Calculated properties

crystal, case, functional, remark, result
amorphous In-Ga-O with In:Ga = 1:2, "O atom (bonded to 3 Ga; 2.69 Å from the defect) at interstitial H (charge +1; as a hydroxyl; nearest metals Ga at 2.4 Å, Ga at 2.4 Å, Ga at 3.0 Å, Ga at 3.1 Å and In at 3.4 Å)", DFT (r2SCAN), "such values missed their lab check; a learned potential made the glass; the sign means little, as η is near 1", C_Q(¹⁷O) 4.39 MHz; electric field gradient asymmetry parameter 0.99
gaseous Ge(CH2SiMe3)Cl3, name: trichloro(trimethylsilylmethyl)germane, G0W0@ωB97X-D3(BJ)//ωB97X-D3(BJ), -, "binding energy of occupied level 13 counted down from the HOMO, degenerate levels counted once 16.1 eV; binding energy of occupied level 14 counted down from the HOMO, degenerate levels counted once 17.7 eV"
Si–O scission in Si(OH)₃-OH by H₃PO₄(aq), "extra explicit waters: 4, etchant: 1 M, mechanism: associative, path: alternative to the lowest found", ωB97M-V/C-PCM//B3LYP-D4, this method missed its lab check, Gibbs free energy barrier at 25 °C (largest rise from the reactants or any preceding minimum) 74.0 kJ mol⁻¹
La₂Si₂O₇ with an amorphous structure, "reaction La-O + CH3OH → La-OCH3 + H-O of one molecule with one La-O bond, at a representative 2.64 Å La–O bond, with the attacked La coordinated by 8 O, and the leaving O by 1 Si and 3 La at 94°, 98° and 113° to that bond", rev-vdW-DF2 on r2SCAN+rVV10 geometries, the same calculation in r2SCAN+rVV10 missed its lab check on reaction energies; a learned potential made the glass; other bonds change too; the search is unsure in glasses with a metal, "energy change on reaction, starting from the free gas and the gas-free glass (negative when favoured) 1.55 eV"